compound  space group  system  functional  remark  substitution energy E_sub [eV]
GaZn2AgSe4  Pm, no. 6  cobalt atom occupying a gallium lattice site (CoGa), 1 in every 4 substituted  MACE-MPA-0+D3(BJ) (machine-learned potential)  -  1.46
Al6P5Sb  P3m1  S substituting for P (site 5 of 5), 1 in 15  SevenNet-l3i5 (machine-learned potential)  -  -0.32
SbSe  P-3m1, no. 164  chlorine atom occupying a selenium lattice site (ClSe) (site 3 of 3), 1 in every 24 substituted  r²SCAN+rVV10  -  0.01
SnSb2Te4  R-3m, no. 166  chlorine atom occupying a tellurium lattice site (ClTe) (3-fold site), 1 in every 16 substituted  hybrid DFT (HSE06)  doubtful: it includes the strain energy of another functional's geometry  0.15
Sr3SiCl2  C2/m, no. 12  tellurium atom occupying a chlorine lattice site (TeCl), 1 in every 10 substituted  DFT (LDA)  doubtful: it includes the strain energy of another functional's geometry  1.04
SnPb2S2Se  P-3m1, no. 164  arsenic atom occupying a selenium lattice site (AsSe), 1 in every 4 substituted  r²SCAN+rVV10+SOC  doubtful: it includes the strain energy of another functional's geometry  1.29
Pd3Se2  Cmcm, no. 63  chlorine atom occupying a selenium lattice site (ClSe) (8-fold site), 1 in every 12 substituted  DFT (r2SCAN)  -  0.19
Nb2Cu3O8  P-1, no. 2  titanium atom occupying a niobium lattice site (TiNb), 1 in every 4 substituted  hybrid DFT (HSE06)  not the ground state; doubtful: it includes the strain energy of another functional's geometry  1.31
Zr4TiC5  C2/m  Na substituting for Zr (site 1 of 2), 1 in 12  PET-OMat-S (machine-learned potential)  -  6.60
AuCuO2  I4122, no. 98  tin atom occupying a gold lattice site (SnAu), 1 in every 8 substituted  DFT (r2SCAN)  -  -2.15
W3VS7Se  P3m1  Br substituting for Se, 1 in 4  HSE06+D3(BJ)  doubtful: it includes the strain energy of another functional's geometry  1.00
CoRhTa4  P4/mcc, no. 124  iron atom occupying a cobalt lattice site (FeCo), 1 in every 4 substituted  MS-PBEl  doubtful: it includes the strain energy of another functional's geometry  0.42
rhombohedral CuLaO3  -  magnesium atom occupying a lanthanum lattice site (MgLa), 1 in every 8 substituted  PET-OMat-S (machine-learned potential)  -  4.82
wurtzite gallium(III) arsenide  P63mc, no. 186  tantalum atom occupying a gallium lattice site (TaGa), 1 in every 24 substituted  MACE-MPA-0 (machine-learned potential)  -  1.82
Sn3GeSi10  Cm  Ga substituting for Si (site 9 of 10), 1 in 50  r²SCAN+SOC  doubtful: it includes the strain energy of another functional's geometry  -0.21
GaIn3N4  P3m1, no. 156  silicon atom occupying a nitrogen lattice site (SiN) (site 2 of 4), 1 in every 16 substituted  DFT (r2SCAN)  -  3.78